First-principles data

When LiCaSi2 (#62) is calculated with r2SCAN+rVV10, the E_form is -0.46 eV per atom.
We ran r2SCAN on Rb2B4O7 (P-1) and found that its shear modulus μ is 24 GPa and its Young's modulus (Y) is 61 GPa.
We ran r2SCAN on Cr2W2O9 (#167) and found that its site magnetic moment (max.) is 2.31 μB, its magnetization is 0.00 T and its energetic preference for ferromagnetism over the lowest-lying alternative ordering is -95 meV per magnetic atom.
When a (0 0 1) slab of KCo3Ru4O12 (#2) is calculated with r2SCAN, the surface energy per unit area is 0.39 J/m^2.